Computed values

At the a mean-field microkinetic model on RPBE//rev-vdW-DF2 (worse than guessing on published processes) level, thermal ALD of Ru on Ru(10-15) from (1-isopropyl-4-methylbenzene)(cyclohexa-1,3-diene)ruthenium and H2O (doses: 10 Pa for 2 s then 100 Pa for 10 s, with 5 s purges, chd: 1,3-cyclohexadiene, cymene: p-cymene) (remark: this model missed its lab check; every site acts as a step edge in the model; the precursor already loosens a ligand as it lands; the model has no sink for the precursor's carbon, so any that stays limits growth; unlimited, CVD-like growth from an endless supply of gas) shows a net Ru gain per ALD cycle at a substrate temperature of 200 °C of 46 atoms/nm² and a net Ru gain per ALD cycle at a substrate temperature of 300 °C of 13000 atoms/nm².